r²SCAN+rVV10 run on tetragonal BaSc2P2 [I4/mmm] finished: reflectance at 450 nm = 31 %, reflectance at 550 nm = 27 %, reflectance at 633 nm = 26 %, reflectance at 650 nm = 25 %
r²SCAN run on hexagonal SrPtSn [P-62m] finished: reflectance at 450 nm = 44 %, reflectance at 550 nm = 55 %, reflectance at 633 nm = 52 %, reflectance at 650 nm = 52 %
r²SCAN+rVV10 run on Cu2TeBr [P4mm] finished: reflectance at 450 nm = 16 %, reflectance at 550 nm = 19 %, reflectance at 633 nm = 30 %, reflectance at 650 nm = 31 %
r²SCAN run on tetragonal La2Pd3PtAl4 [P-4m2] finished: reflectance at 450 nm = 48 %, reflectance at 550 nm = 60 %, reflectance at 633 nm = 62 %, reflectance at 650 nm = 62 %
r²SCAN run on orthorhombic Ca2Ga [Pnma] finished: reflectance at 450 nm = 60 %, reflectance at 550 nm = 57 %, reflectance at 633 nm = 54 %, reflectance at 650 nm = 55 %
r²SCAN run on V4AlSn [P4/mmm] finished: reflectance at 450 nm = 55 %, reflectance at 550 nm = 54 %, reflectance at 633 nm = 53 %, reflectance at 650 nm = 53 %
r²SCAN run on hexagonal Ba2Mg6In3 [P-62m] finished: reflectance at 450 nm = 59 %, reflectance at 550 nm = 51 %, reflectance at 633 nm = 54 %, reflectance at 650 nm = 54 %
r²SCAN run on orthorhombic FeCoP2 [Pmn2_1] finished: reflectance at 450 nm = 41 %, reflectance at 550 nm = 50 %, reflectance at 633 nm = 51 %, reflectance at 650 nm = 51 %